DFT results

Formula, Space group, System, Theory, S at carrier concentration 1e+18 cm⁻³ and T = 300 K [uV/K], S at carrier concentration 1e+19 cm⁻³ and T = 300 K [uV/K], S at carrier concentration 1e+20 cm⁻³ and T = 300 K [uV/K]
α-cristobalite silica, No. 92, conduction-band electrons, HSE06 + SOC, -412, -221, -73